Computed values

HSE06 on r²SCAN geometries gives an O atom (bonded to 1 Ga and 3 Zn; 3.03 Å from the defect) at an O vacancy holding two H (charge +2; as one H on metal and a hydroxyl; the missing O was bonded to 1 In, 1 Ga and 2 Zn; nearest metals Ga at 1.8 Å, In at 2.1 Å, Zn at 2.4 Å, Zn at 2.5 Å and In at 3.5 Å) in amorphous phase of InGaZnO4 (270 K/ps quench) (remark: such values missed their lab check; a learned potential made the glass; the sign means little, as η is near 1) a quadrupole coupling C_Q of ¹⁷O of 2.81 MHz.